First-principles data

When CuFeO<sub>7</sub>V<sub>2</sub> (space group C2, #5) is calculated with r2SCAN+U, the band-gap shift per unit pressure is 2.6 meV/GPa, the computed bandgap volume deformation potential α<sub>V</sub> is -0.28 eV, the computed hydrostatic deformation potential of the lowest direct gap (dE/d ln V) is -0.33 eV, the volume scaling exponent of the magnetic moment is -0.04 and the incompressibility K is 109 GPa.